Task: estimate the r2SCAN on HSE06 geometries result for Fe_Ti in anatase TiO2 (I41/amd) (charge 0, spin 2, about D2d symmetry, nucleus: O with 1 Fe at 1.83 Å and 2 Ti at 2.01 Å, 1.83 Å from the atom with the most spin, mean of 2 alike) (remark: in a test radical the isotropic part was over 25% off the all-electron value).
Answer: isotropic hyperfine parameter a for ¹⁷O -5.46 MHz and ¹⁷O anisotropic hfi parameter (A∥ − a)/2 4.57 MHz

Task: estimate the r2SCAN+rVV10 result for a 180° ferroelectric domain wall lying in the (21-30) plane of wurtzite MgSe (array of kinks spaced 2.5 cells apart on an IDB*, wall moves as the kinks move) (remark: this method missed its lab check).
Answer: excess length normal to the domain wall 9 pm

Task: estimate the r2SCAN+rVV10 result for SiHMe3 adsorbed on bare Si(100), with buckled dimers (p(2×2)) (non-dissociative adsorption, θ = 0.85 nm⁻²).
Answer: shortest bond length between an H atom of the adsorbate and an Si atom of the surface 1.69 Å, largest Δd(Si-H) on adsorption 0.088 Å and largest Δd(Si-C) on adsorption -0.020 Å

Q: What does HSE06 ΔSCF on r2SCAN geometries give for the H_i–Va_O pair in InGaZnO4 (P2/m) (Ga and Zn ordered in rows, charge +1, on the O site with 2 Ga at 1.88 to 2.15 Å and 2 Zn at 1.97 Å, atom: Ga with 1 H at 1.77 Å and 4 O at 1.89 to 2.09 Å, 1.8 Å from the defect) (remark: such values missed their lab check, which had only other elements)?
A: The Ga 2p binding energy shift with respect to the pristine bulk is 0.63 eV.